Simulation summary

## phosphorus on the Sc sublattice at the Σ5 (310)[001] symmetric tilt grain boundary in L1₂-ordered Al3Sc, 1.89 solute atoms per nm²
r²SCAN results
shortest P-Al distance: 2.37 Å
shortest P-Sc distance: 2.62 Å
expansion normal to the boundary, relative to the clean one: 0.06 Å

## titanium monoaluminide [P4/mmm], diffusion of interstitial P, at the highest saddle for diffusion in three dimensions, P next to 3 Al and 3 Ti, host Al displaced off the lattice sites
r²SCAN results
remark: run without spin, though r2SCAN would give the crystal moments
shortest P-Al distance: 2.11 Å
shortest P-Ti distance: 2.18 Å
distance of P from the nearest ideal Al site (a vacated one): 1.28 Å
length of P's hop: 2.29 Å

## IrAl [Pm-3m], interstitial P, most stable site, P next to 2 Al and 4 Ir
r²SCAN results
remark: the real crystal is probably full of vacancies, unlike this ideal one
shortest P-Al distance: 2.11 Å
shortest P-Ir distance: 2.19 Å
distance of P from the nearest ideal Al site: 1.57 Å